Formula; Symmetry; Case; Method; Result
Ti5In11; P4mm; Zn incorporated on the In sublattice (Zn_{In}) (site 6 of 7), 1 out of 22; DFT-PBEsol; electronic DOS in a window of about ±0.4 eV centered on the Fermi energy 0.573 states/eV per atom
ZrB2; P-3m1; Ni incorporated on the Zr sublattice (Ni_{Zr}), 1 out of 18; DFT-r2SCAN; electronic DOS in a window of about ±0.4 eV centered on the Fermi energy 0.155 states/eV per atom
USbS; P4/nmm; -; DFT (LDA); "electronic DOS in a window of about ±0.4 eV centered on the Fermi energy 1.843 states/eV per atom; spin polarization ratio near the Fermi energy 71.25 %; largest local spin magnetic moment μ_spin 1.929 μB"
YIrInGa4; P4/mmm; neutral Ir vacancy (V_{Ir}), cell size N_atoms = 28; DFT-PBEsol; electronic DOS in a window of about ±0.4 eV centered on the Fermi energy 0.335 states/eV per atom